DFT results

| formula | symmetry | functional | result | experimental value |
|---|---|---|---|---|
| KTiPSe5 | C2/m | r2SCAN+rVV10 | density 3.87 g/cm³; energy above competing phases -8 meV/atom; cohesive energy 3.75 eV/atom | - |
| Be3Mn | P4/mmm, no. 123 | r2SCAN | density 3.92 g/cm³; energy above competing phases 73 meV/atom; cohesive energy 3.77 eV/atom; states at Fermi level 0.33 per eV per atom | - |
| Ca2Ga7Pd | P-4m2, no. 115 | r2SCAN | density 5.80 g/cm³; energy above competing phases 18 meV/atom; cohesive energy 3.33 eV/atom; states at Fermi level 0.29 per eV per atom | - |
| O5Y2Zr | C2/m, no. 12 | r2SCAN | density 5.28 g/cm³; energy above competing phases 74 meV/atom; cohesive energy 7.29 eV/atom | - |
| AlPd2 | Pnma, no. 62 | r2SCAN | density 9.26 g/cm³; energy above competing phases -28 meV/atom; cohesive energy 4.76 eV/atom; states at Fermi level 0.37 per eV per atom | density 9.339 g/cm³ (X-ray) |
| MgHf3N | Cmcm | r2SCAN | density 10.73 g/cm³; energy above competing phases 99 meV/atom; cohesive energy 5.86 eV/atom; states at Fermi level 0.52 per eV per atom | - |
| Au2Li3Mg | C2/m, no. 12 | r2SCAN | density 7.50 g/cm³; energy above competing phases 26 meV/atom; cohesive energy 2.67 eV/atom; states at Fermi level 0.31 per eV per atom | - |
| F12Hg4K3 | Pm, no. 6 | r2SCAN+rVV10 | density 5.76 g/cm³; energy above competing phases 34 meV/atom; cohesive energy 2.88 eV/atom; states at Fermi level 0.31 per eV per atom | - |
| BSeTa | R-3m, no. 166 | optB86b-vdW | density 9.97 g/cm³; energy above competing phases -48 meV/atom; states at Fermi level 0.19 per eV per atom | - |
| CoNiSi4 | R-3m, no. 166 | PBEsol | density 5.03 g/cm³; energy above competing phases -21 meV/atom; states at Fermi level 0.18 per eV per atom | - |
| NaSbP2Se6 | P21 | r2SCAN+rVV10 | density 4.43 g/cm³; energy above competing phases 13 meV/atom; cohesive energy 3.11 eV/atom | - |
| In2N3Ti5 | R-3m, no. 166 | r2SCAN | density 6.37 g/cm³; energy above competing phases 12 meV/atom; cohesive energy 5.60 eV/atom; states at Fermi level 0.59 per eV per atom | - |
| Co5FeGa2 | I4/mmm, no. 139 | r2SCAN+rVV10 | density 8.88 g/cm³; energy above competing phases 41 meV/atom; cohesive energy 4.62 eV/atom; states at Fermi level 0.38 per eV per atom | - |
| Y2CH | R-3m | r2SCAN | density 4.88 g/cm³; energy above competing phases 31 meV/atom; states at Fermi level 0.35 per eV per atom | - |
| Sb2SiTe4 | R-3m, no. 166 | vdW-DF3-opt2 | density 6.15 g/cm³; energy above competing phases 69 meV/atom | - |
| As3NSn2Zn2 | C2, no. 5 | r2SCAN | density 5.81 g/cm³; energy above competing phases 91 meV/atom; cohesive energy 2.96 eV/atom | - |